DFT results

Rh replacing Ga in monoclinic Ga2O3 (S = 1/2 center of charge +1 and roughly Cs symmetry, on the Ga site coordinated by 6 O at 2.00 Å on average) was studied in PBEsol on HSE06 geometries, where its total spin population on the Ga atoms equals 0.01 electrons, its total spin population on the O atoms equals 0.43 electrons and its total spin population on the Rh atoms equals 0.56 electrons. Ga replacing P in zinc blende InP (space group No. 216) (-1 charge state, S = 1/2, symmetry close to C1) was studied in PBEsol on HSE06 geometries, where its total spin population on the Ga atoms equals 0.26 electrons, its total spin population on the In atoms equals 0.31 electrons and its total spin population on the P atoms equals 0.43 electrons. Ir on Ga's site in wurtzite GaN (space group P63mc) (charge 0, spin 1, about Cs symmetry) was studied in r²SCAN on HSE06 geometries, where its total spin population on the Ga atoms equals 0.13 electrons, its total spin population on the Ir atoms equals 1.20 electrons and its total spin population on the N atoms equals 0.67 electrons.